With r2SCAN+SOC, we obtain for the neutral v_Mn defect in Ta2Mn (space group I4/mmm, tetragonal) (27-atom cell, Ta-rich) an E_f of 1.86 eV.
With WC, we obtain for the (0001) face of Li2NiO2 (space group P-3m1, trigonal) (4.9 Å film) a magnetic moment per atom of 0.40 μB/atom.
Calculations on Gd3S4 (space group I-43d) with r²SCAN yield a near-Fermi-level density of states (DOS, window half-width ≈ 0.4 eV) of 1.562 states/eV per atom, a spin polarisation of the electronic states near the Fermi level of -59.57 % and a maximum spin magnetic moment on a single atom of 6.773 Bohr magnetons.
With MACE-MPA-0 (machine-learned potential), we obtain for the Sr_La defect in CaLa2CoBi (space group P2/m, monoclinic) (1 in 12) a substitutional energy of 0.60 eV.
Calculations on Sr3Hg2SnGe (space group C2/c, monoclinic) with LDA (remark: doubtful: it includes the strain energy of another functional's geometry) yield a ΔHf of -0.64 eV atom⁻¹.
With HSE, we obtain for the (010) surface of Hg3Se2Te (space group Cc) (6.7 Å film) an E_vac − E_CBM of 4.17 eV.
Calculations on PbCd2Se3 (space group C2/c, monoclinic) with HSE yield a computed minimum direct band gap of 1.394 eV.
With PET-OMat-S (machine-learned potential), we obtain for the neutral Ru_Sc defect (next to 4 Ir and 4 Ru) in Sc3Ru2Ir (space group P4/mmm, tetragonal) (24-atom cell, from the pure elements) an E_f of 2.36 eV.
As measured, undoped BeO (adamantine) has a band gap of 10.5 eV (300 K). With revPBE0, we obtain for a neutral O interstitial in BeO (space group P63/m) (36-atom cell) a computed widest DOS gap near the Fermi level EF of 8.392 eV and a computed E_gap (HOMO-LUMO) of 8.392 eV.
Calculations on CrMn2Ga (space group P4/mmm, tetragonal) with PBEsol+DMFT yield a maximum dynamically screened moment of a d shell in the paramagnetic state of 3.376 Bohr magnetons and a largest instantaneous d-electron local moment of 3.708 Bohr magnetons.
With HSE, we obtain for the neutral Pt_Mo defect (site 3 of 3) in Mo5RuPtAl (space group Pmm2, orthorhombic) (32-atom cell) a near-Fermi-level density of states (DOS, window half-width ≈ 0.4 eV) of 0.546 states/eV per atom.
With MACE-MPA-0 (machine-learned potential), we obtain for the Mn_Nb defect in β-Nb2C (1 in 18) a substitutional energy of 0.93 eV.